{"compound": "AsInO₄", "space_group": "Cmcm", "system": "neutral indium vacancy (V_In), 36-atom cell, chemical potentials of the pure elements", "method": "DFT-PBEsol", "formation energy [eV]": 9.2}
{"compound": "InSr₂", "space_group": "P31m", "system": "neutral indium interstitial (Inᵢ), 27-atom simulation cell", "method": "HSEsol", "density of electronic states g(E) within roughly 0.4 eV on either side of the Fermi level [states/eV per atom]": 0.540}
{"compound": "PtGaGe", "space_group": "F-43m", "system": "(110) surface, 6.3 Å film", "method": "hybrid DFT (HSE06)", "remark": "doubtful: it includes the strain energy of another functional's geometry", "surface energy per unit area [J m-2]": 1.1}
{"compound": "Nb₂O₅", "space_group": "P1̄", "system": "substitutional tin impurity at the niobium site (Sn_Nb), substituted fraction x = 1/8", "method": "r2SCAN+D3(BJ)", "total spin moment ms of the cell [μB]": 1, "largest on-site spin moment [μB]": 0.806}